DFT results

Q: What does DFT-r2SCAN give for the (100) face of orthorhombic La3B2N4 (space group Immm, No. 71) (film 7.2 angstroms in thickness)?
A: The N(E) within ~0.2 eV of E_F is 0.328 states/eV per atom.

Q: What does DFT-PBEsol give for the (100) face of tetragonal HfNbAg (space group P4/nmm, No. 129) (film 6.8 angstroms in thickness)?
A: The N(E) within ~0.2 eV of E_F is 1.105 states/eV per atom.

Q: What does MS-PBEl give for the (10-11) surface of PtAg (space group R-3m) (4.8 Å film)?
A: The N(E) within ~0.2 eV of E_F is 0.950 states/eV per atom.

Q: What does optB88-vdW give for the (100) face of tetragonal LaPtPdAl2 (space group P4/nmm, No. 129) (film 8.7 angstroms in thickness)?
A: The N(E) within ~0.2 eV of E_F is 0.715 states/eV per atom.

Q: What does DFT-PBEsol give for the (110) face of NaCl-type gallium telluride (film 6.1 angstroms in thickness)?
A: The N(E) within ~0.2 eV of E_F is 0.501 states/eV per atom.

Task: estimate the DFT-HSE06 result for the (100) surface of Hf4AlP (space group I422) (6.5 Å film).
Answer: N(E) within ~0.2 eV of E_F 0.421 states/eV per atom

Q: What does HSE03 give for the (100) surface of NiAuSn2 (space group Pmmn) (7.7 Å film)?
A: The N(E) within ~0.2 eV of E_F is 0.454 states/eV per atom.

Task: estimate the HSE12s result for the (11-20) face of trigonal MnFe2Ni (space group P3m1, No. 156) (film 6.1 angstroms in thickness).
Answer: N(E) within ~0.2 eV of E_F 0.288 states/eV per atom, spin polarization around the Fermi energy -0.52 % and largest single-site spin moment (m_max) 4.475 μ_B